triclinic C2H6N10S2 [P-1] by MACE-MPA-0+D3(BJ) (machine-learned potential) => formation energy 0.08 eV per atom
CaZnSeTe [R3m] by WC (remark: without LO-TO splitting) => highest zone-center phonon 247 cm⁻¹
trigonal Li7Au2 [P-31m] by HSE => density of states within about 0.2 eV of the Fermi level 0.287 states/eV per atom
HP1-silicon disulfide by TASK => electron effective mass 0.75 electron masses
orthorhombic Mg2PbSnSe4 [Pmm2] by DFT-LDA => computed smallest direct gap 0.882 eV
tetragonal ordered Zn0.4Hg0.6Te [I-4m2], on the lattice of Cd2Hg3Te5 by PET-OMat-S+D3(BJ) (machine-learned potential) => shear modulus (Hill average) 15.76 GPa, Young's modulus (Hill average) 39.46 GPa, elastic constant C11 51.14 GPa, elastic constant C12 8.19 GPa, elastic constant C13 20.34 GPa, elastic constant C33 38.38 GPa
orthorhombic In3Ba2SrAsSb2 [Amm2] by DFT-LDA (remark: doubtful: it includes the strain energy of another functional's geometry) => formation energy -0.71 eV per atom
monoclinic SeTe [C2/m], +2% biaxial strain in the (001) plane by r2SCAN+D3(BJ) => density of states within about 0.2 eV of the Fermi level 0.303 states/eV per atom, mean Fermi velocity 7.778 10⁵ m/s, energy relative to the unstrained cell 4.232 meV/atom, mean in-plane stress, positive in tension 1.055 GPa
tetragonal EuMg2Ag4 [I4/mmm] by SevenNet-0 (machine-learned potential) (remark: without LO-TO splitting) => highest zone-center phonon 311 cm⁻¹
Ba4Hf3O10 [I4/mmm] by MACE-MPA-0 (machine-learned potential) => elastic constant C44 62.70 GPa, Poisson's ratio (Hill average) 0.266, longitudinal speed of sound in a polycrystal 5.527 km/s, transverse speed of sound in a polycrystal 3.122 km/s, elastic Debye temperature 411.9 K
rhombohedral ZnRhH6 [R-3] by HSE => density of states within about 0.2 eV of the Fermi level 0.070 states/eV per atom
monoclinic MnFe6 [C2/m], +2% uniaxial strain along [010] by GGA-PBEsol (remark: not the ground state; doubtful) => lattice constant a 10.48 Å, lattice constant b 2.460 Å, lattice constant c 5.917 Å, density 9.138 g/cm³, mean distance to the nearest neighbour 2.408 Å, shortest distance from Fe to its first shell of neighbours 2.403 Å
tetragonal TaMo7 [P4/mmm], -2.4% uniaxial strain along [110], other dimensions held by BLYP (remark: doubtful) => density of states within about 0.2 eV of the Fermi level 0.529 states/eV per atom
TaNb2Co8Al [R3m], spins ferromagnetic by WC => density of states within about 0.4 eV of the Fermi level 1.329 states/eV per atom, largest spin moment on one atom 0.011 μB
TcPdO4 [P21/c], +3% biaxial strain in the (001) plane by r²SCAN => longest distance from O to its first shell of neighbours 2.194 Å, strain normal to the (001) plane -2.467 %
tetragonal TiPtAl2 [P4/mmm], on the lattice of TiNiAl2 by GGA-PBEsol => density of states within about 0.2 eV of the Fermi level 0.330 states/eV per atom, mean Fermi velocity 4.386 10⁵ m/s